Computed values

* substrate-free Hf0.5Zr0.5O2 film with a thickness of 8 cation layers, cut parallel to the (110) plane of the polar Pca21 crystal, polar axis c, Hf and Zr in alternate planes, in-plane lattice relaxed, with areas as cut, bare: PBEsol on r2SCAN+rVV10 geometries (remark: not checked against measurements) E_surf (mean of both faces) 1.58 J m-2, E − E(bulk monoclinic P21/c) 508.4 meV per cation, bulk energy of the parent phase with respect to monoclinic P21/c bulk 55.8 meV per cation, abs(E_vac(top face) − E_vac(bottom face)) 0.00 eV
* a free-standing (010) film of 7 cation layers cut from monoclinic (P21/c) ZrO2, bare: r2SCAN+rVV10 (remark: not checked against measurements) E_surf (mean of both faces) 1.63 J m-2, E − E(bulk monoclinic P21/c) 389.7 meV per cation, abs(E_vac(top face) − E_vac(bottom face)) 0.00 eV
* Pbcn HfO2 (111) slab in vacuum (5 cation layers), hkl in the 4.9 × 5.7 × 5.2 Å cell setting, NH-for-O substitution at 2 per 48 Å² on each face: PBEsol on r2SCAN+rVV10 geometries (remark: not checked against measurements; it may have no barrier to the lower form; only metastable) E_surf (mean of both faces, relative to the crystal and free NH3 and H2O at 0 K) 2.02 J m-2, E_rel w.r.t. bulk monoclinic P21/c, NH3(g) and H2O(g) at 0 K 739.3 meV per cation, formation energy per NH replacing one O of the pristine slab, using NH3 and producing H2O (negative if favorable) 0.972 eV